Calculated properties

Formula & System & Functional & Remark & ¹⁷O quadrupole coupling constant (C_Q) [MHz] \\
\hline
amorphous InGaZnO4 (cooled at 3 K/ps) & O atom (bonded to 4 In at 2.14 to 2.27 Å), defect-free, quenched sample 1 & r²SCAN with semicore states & such values missed their lab check; a learned potential made the glass; the sign means little, as η is near 1 & -2.51 \\